Crystal  Case  Method  Lateral strain ε_lat (in-plane) [%]
GaB3N2P2  two-dimensional crystal, -1% in-plane uniaxial strain perpendicular to the shortest lattice vector  DFT-HSE06  0.142
copper(II) chloride (CuCl2)  two-dimensional crystal, +2.4% in-plane uniaxial strain perpendicular to the shortest lattice vector  DFT-r2SCAN  -0.186
Ga4TeSeS2  sheet, -1.5% uniaxial strain along a shortest lattice vector  DFT-PBEsol  0.365
Sb4SSeTe4  two-dimensional crystal, uniaxial ε = +1% along the shortest lattice translation  DFT-r2SCAN  -0.574